r2SCAN meta-GGA gives K3AmO4 (P2/c) an effective mass of electrons of 6.20 m_e. r2SCAN meta-GGA predicts that cubic Ti₃NbN₄ (titanium niobium nitride) (Pm-3m) has a per-atom electron population of the occupied Ti(3d) states of 2.5, an occupied Ti 3d band centre relative to E_F of -3.91 eV, a per-atom electron population of the occupied Nb(4d) states of 3.3, an occupied Nb 4d band centre relative to E_F of -4.87 eV, a per-atom electron population of the occupied N(2p) states of 4.2 and an occupied N 2p band centre relative to E_F of -5.79 eV. r2SCAN meta-GGA predicts that monoclinic Cu₅Si₂S₇ (Cc) has a DOS at the Fermi level of 0.53 per eV per atom. r2SCAN shifted to the HSE06 gap gives triclinic Li₆Pu₂O₇ (lithium plutonium oxide) (P-1) a refractive index in the long-wavelength limit of 1.86, a high-frequency dielectric constant ε_∞ of 3.47, a refractive index n (λ = 589 nm) of 1.92, a birefringence in the long-wavelength limit of 0.209, a birefringence at a wavelength of 589 nm of 0.259 and an Abbe no. of 19. r2SCAN+rVV10 predicts that NaMgPSO3·9H2O (P21) has a mean Bader atomic volume of sodium of 8.8 Å3, a mean Bader atomic volume of magnesium of 4.6 Å3, a mean Bader atomic volume of hydrogen of 1.8 Å3, a mean Bader atomic volume of phosphorus of 4.3 Å3, a mean Bader atomic volume of oxygen of 17.9 Å3 and a mean Bader atomic volume of sulfur of 32.2 Å3. r2SCAN meta-GGA gives LaCoGe3 (I4mm) a CIELAB lightness L* of 80, an a* of -1, a yellowness (b*) of 7 and a chroma in the CIE L*a*b* colour space of 7. r2SCAN+rVV10 gives monoclinic Ge₇F₁₆ (Cc) a C11 of 38.7 GPa, a C12 of 11.3 GPa, a C13 of 21.1 GPa, a C22 of 43.1 GPa, a C23 of 12.8 GPa and a C33 of 47.3 GPa. r2SCAN+U predicts that K2CuNiO4 (Fdd2) has an abs(C_Q) for Ni of 54.4 MHz and a position of the highest-frequency peak in the nickel NQR spectrum of 28.7 MHz.